Calculated properties

- hexagonal Nb4MgC2As [P-6m2, no. 187]: PET-OMAD-S (machine-learned potential) bulk modulus 136 GPa
- rhombohedral Re3HfS4Te4 [R3m, no. 160]: r2SCAN meta-GGA (remark: doubtful) lattice constant c 19.39 Å
- rhombohedral Mg4PdAg2 [R-3m, no. 166]: r2SCAN meta-GGA density 5.204 g/cm³, mean distance to the nearest neighbour 2.769 Å, lattice constant a 4.566 Å, lattice constant c 22.23 Å, mean distance from the Ag site to its 11 nearest neighbours 2.898 Å
- monoclinic C16H6N4O4 [P21, no. 4], at p = 1.5 GPa: PBE0 calculated smallest direct gap 2.739 eV
- HfZrGe2As2 [P4mm]: HSE06 hybrid DFT (remark: doubtful: it includes the strain energy of another functional's geometry) formation energy -0.80 eV per atom
- orthorhombic NiIr5 [Cmmm, no. 65]: rev-vdW-DF2 calculated band gap 0.00 eV
- tetragonal TiPt2Al [P4/mmm, no. 123], -2% biaxial strain parallel to (001): PBEsol+DMFT largest lasting moment of a d shell in the paramagnet 0.260 μB, largest instantaneous moment of a d shell 1.630 μB, mass enhancement of the quasiparticles 1.199
- Pb7SnSe8 [Fm-3m], -1% biaxial strain in the (001) plane: r2SCAN meta-GGA energy relative to the unstrained cell 2.755 meV/atom, mean in-plane stress, positive in tension -1.501 GPa
- cubic Nd3GeN [Pm-3m, no. 221]: r2SCAN meta-GGA volume 23.5 Å³ per atom
- trigonal Ba2GaFe3O8 [P3, no. 143]: PBEsol+SOC (remark: not the ground state) largest spin moment on one atom 3.911 μB, largest orbital moment on one atom, in size 0.019 μB
- trigonal SrScNi2Ga2 [P-3m1, no. 164], lattice fixed to that of SrScPt2Ga2: r2SCAN meta-GGA (remark: doubtful: a control may not isolate what it is meant to, or may not be quite as described) elastic constant C33 83.71 GPa, elastic constant C44 21.82 GPa
- CsRb2BiO4 [I-42m]: SCAN mean electron effective mass 0.62 electron masses
- TaW2 [P63/mmc]: HSE06 hybrid DFT volume 17.3 Å³ per atom
- tetragonal Fe4Pt3Ni [I4/mmm, no. 139]: DFT (PBEsol) volume 12.8 Å³ per atom
- Zr4Co3NiSi4 [I-42m], +1.5% biaxial strain in the (001) plane, other dimensions held: DFT (PBEsol) (remark: doubtful: the smearing may have much effect on the result) net magnetic moment 0.22 μB per atom
- Pt2SSe3, sheet: PET-OMAD-S (machine-learned potential) formation energy -0.38 eV per atom
- orthorhombic Ru2Ir4CoCu [C222, no. 21]: PBEsol+DMFT largest lasting moment of a d shell in the paramagnet 0.462 μB, largest instantaneous moment of a d shell 1.574 μB, mass enhancement of the quasiparticles 1.235
- V8Cr [I4/mmm]: HSE06 hybrid DFT calculated band gap 0.00 eV
- monoclinic ordered In0.6Al0.2Ga0.2P0.2As0.8 [C2, no. 5], -3% biaxial strain parallel to (100): HSE06 hybrid DFT (remark: doubtful: the result may have an error that comes from the set-up or the analysis) mean in-plane stress, positive in tension -3.085 GPa
- rhombohedral ordered Hf0.5Ti0.5NiSi [R3m, no. 160]: r2SCAN meta-GGA mean electron effective mass 0.78 electron masses
- orthorhombic InAl2P2Bi [Imm2, no. 44]: WC density of states within about 0.2 eV of the Fermi level 0.040 states/eV per atom
- orthorhombic CdSr2PtO5 [Immm, no. 71]: HSE06 hybrid DFT calculated smallest direct gap 2.015 eV
- C6Br6 [P21/c], on the lattice of C6I6: HSE06+D3 calculated smallest direct gap 3.820 eV
- orthorhombic MgLa2Co2 [Cmmm, no. 65], ferromagnetic: SCAN+rVV10 density of states within about 0.4 eV of the Fermi level 0.806 states/eV per atom, spin polarisation near the Fermi level -23.00 %, largest spin moment on one atom 1.344 μB
- tetragonal ordered AuCd0.5Zn0.5 [P4/mmm, no. 123], initial space group Cmmm: MS1 (remark: doubtful) mean Fermi velocity 14.21 10⁵ m/s, energy relative to the P4/mmm structure 62.27 meV/atom
- CaFeCl5 [C2/c]: HSE06 hybrid DFT (remark: not the ground state) calculated band gap 2.27 eV
- ZrWV2C4 [C2/m]: PET-OMat-S (machine-learned potential) (remark: without LO-TO splitting) highest zone-center phonon frequency 665 cm⁻¹
- orthorhombic titanium(II) chloride [Fmm2, no. 42]: optB88-vdW volume 19.4 Å³ per atom
- cubic Ru3Ge [Pm-3m, no. 221]: DFT (PBEsol) elastic Debye temperature 196.2 K
- hexagonal TiAgGa [P63/mmc, no. 194]: r2SCAN meta-GGA bulk modulus 123 GPa
- monoclinic RuNi2Cu3 [Pm, no. 6], under biaxial strain of +2% in the (010) plane, other dimensions fixed: DFT (PBEsol) density of states within about 0.2 eV of the Fermi level 1.129 states/eV per atom, energy relative to the unstrained cell 13.40 meV/atom, mean in-plane stress, positive in tension 8.807 GPa
- rhombohedral ordered Ga0.25Al0.75As [R3m, no. 160], under biaxial strain of -3% in the (0001) plane, other dimensions fixed: HSEsol calculated smallest direct gap 2.437 eV [measured: unstrained Ga0.25Al0.75As (alloy, F-43m): smallest direct gap 2.42 eV (300 K, Schottky barrier photoresponse)]